Hf2ZrTiN4 (R-3m) by DFT-r2SCAN → volume 11.2 Å³ per atom
AgGaOS (P21/c), (110) surface, 9.2 Å film by DFT-HSE06 → ionization potential 6.35 eV
RhPdCu6 (P4/mmm), neutral Rh-on-Cu antisite (next to 8 Cu, 2 Pd and 2 Rh), 32-atom cell by DFT-r2SCAN → density of states within about 0.4 eV of the Fermi level 0.686 states/eV per atom
cubic Mg7CdSi4 (P-43m, #215) by MS-PBEl → reflectance at 589 nm 48.21 %, refractive index at 589 nm 5.488, extinction coefficient at 589 nm 0.545, refractive index at 193 nm 0.483, extinction coefficient at 193 nm 2.133
cubic Ni3AgAl4 (Im-3m, #229) by GAM → volume 13.2 Å³ per atom
rhombohedral MgCd5S6 (R3, #146), Sb atom occupying a S lattice site (site 4 of 4), 4.17% Sb-doped by DFT-r2SCAN → net spin moment of the cell 1 μB, largest spin moment on one atom 0.303 μB
HfNbPd (P4/nmm), (100) surface, 8.5 Å film by MACE-MPA-0 (machine-learned potential) → surface energy 2.05 J/m²
orthorhombic Y2Ni2Ga (100) (Immm, #71), 4.1 Å thick by HSE12s → density of states within about 0.2 eV of the Fermi level 0.877 states/eV per atom
triclinic Al3Ga5P4As4 (P-1, #2) by DFT-HSE06 (remark: doubtful: this method may have relaxed the cell to another structure than the given one) → density of states within about 0.4 eV of the Fermi level 0.146 states/eV per atom
Mg2Ga (P-62m), Pb substituting for Mg (13-fold site), 1 in 18 by r2SCAN+rVV10 (remark: doubtful) → density of states within about 0.4 eV of the Fermi level 0.310 states/eV per atom
monoclinic La8Al2Ge (100) (C2/m, #12), 8.8 Å thick by rMS-RPBEl → work function 2.48 eV
cubic Ca6TiO8 (Fm-3m, #225), neutral O vacancy (5-fold site), 30 atoms per supercell by DFT-PBEsol → largest shift of a host atom 0.100 Å
monoclinic Sb2AsS2 (C2/m, #12), Au atom occupying a Sb lattice site (3-fold site), 1 out of 12 by HSE06+D3(BJ) (remark: doubtful) → calculated widest gap near the Fermi level 0.322 eV
Mn2ZrGe2, (100) film, slab thickness of about 8 Å, indexed in the ordered cell, Mn atoms nearest the surface replaced with Fe by DFT-HSE06 → calculated band gap 0.00 eV
Mg3H4Si2O9 (P31m) by rVV10 → calculated band gap 4.01 eV
trigonal Cu3Ru3NbIr (P3m1, #156) by DFT (LDA) (remark: doubtful: it includes the strain energy of another functional's geometry) → energy of mixing from Cu3Ru3Ir2 and Cu3Ru3Nb2 in the P-3m1 structure 15.97 meV/atom
cubic RhPdNiAl (110) (F-43m, #216), 6.3 Å thick by DFT-HSE06 → net moment 0.35 μB per atom
monoclinic CsClF2 (C2/m, #12) by DFT-HSE06 → calculated band gap 5.67 eV
monoclinic In3Se2S2 (110) (C2/m, #12), 14.8 Å thick by PBEsol+D3(BJ) → electron affinity 5.04 eV
Li2MoOF5 (Cm), neutral Mo-on-Li antisite, 27-atom cell by DFT-r2SCAN → net spin moment of the cell 8 μB
Ga2TeSe (P63mc), sheet, 2 layers by HLE16 (remark: doubtful) → ionization potential 7.09 eV
trigonal Hf2PtS4Se2 (P3m1, #156), As atom occupying a Se lattice site (next to 3 Hf), 12.5% As-doped by DFT (LDA) (remark: doubtful) → net spin moment of the cell 0.121 μB, largest spin moment on one atom 0.018 μB
monoclinic WSnS4 (Cm, #8), sheet, N = 2 layers by DFT-r2SCAN → density of states within about 0.2 eV of the Fermi level 0.256 states/eV per atom
IrCo6Ni5 (Cmmm), Ru substituting for Co (next to 4 Co, 2 Ir and 6 Ni), 1 in 18 by DFT-r2SCAN → substitution energy 0.50 eV